| Compound | Symmetry | System | Method | Remark | Result |
|---|---|---|---|---|---|
| Ce2S3O | Pn-3m, No. 224 | - | PBEsol | - | hole mass (harmonic mean over directions) 0.863 m_e; highest zone-centre vibration of the computed cell 327.4 cm⁻¹ |
| Ba3CaAu | Pm-3m | - | HSE06 | - | density of states within about 0.4 eV of the Fermi level 1.030 states/eV per atom |
| HfGeSe4 | I4_1/a, No. 88 | - | r²SCAN | - | formation energy -0.70 eV per atom |
| Zr4NiS8 | C2/m, No. 12 | neutral carbon in an interstitial position, 26-site supercell | BEEF-vdW | - | density of states within about 0.4 eV of the Fermi level 0.385 states/eV per atom |
| VMnFeGa | F-43m, No. 216 | (110) surface, 8.0 Å slab | BEEF-vdW | doubtful | density of states within about 0.2 eV of the Fermi level 0.920 states/eV per atom; spin polarisation near the Fermi level -30.45 %; largest spin moment on one atom 3.502 μB |
| ZrIrAs | P-62m, No. 189 | - | PET-MAD-S 1.6 (machine-learned potential) | - | shear modulus (Hill average) 61.65 GPa; Young's modulus (Hill average) 164.9 GPa; elastic constant C11 266.2 GPa; elastic constant C12 135.6 GPa; elastic constant C13 130.2 GPa; elastic constant C33 210.9 GPa |
| LuB2C | Pbam, No. 55 | - | WC | - | density of states within about 0.4 eV of the Fermi level 0.187 states/eV per atom |
| ordered Hg0.5Zn0.25Cd0.25S | Cm, No. 8 | - | PBEsol | - | shear modulus (Hill average) 19.31 GPa; Young's modulus (Hill average) 52.65 GPa; Poisson's ratio (Hill average) 0.363; longitudinal speed of sound in a polycrystal 3.801 km/s; transverse speed of sound in a polycrystal 1.762 km/s; elastic Debye temperature 206.0 K |